Computed values

| compound | system | method | smallest adsorbate–substrate Ru–Ru separation [Å] |
|---|---|---|---|
| clean (0001) surface of ruthenium | tricarbonyl(1,3-cyclohexadiene)ruthenium adsorbed, lateral cell area: 1.01 nm² | r2SCAN+rVV10 | 2.76 |